Computed values

CsPaP2 (R-3m) was studied in r²SCAN+rVV10, where its minimum protactinium–phosphorus bond distance d_min equals 2.77 Å and its minimum cesium–phosphorus bond distance d_min equals 3.62 Å.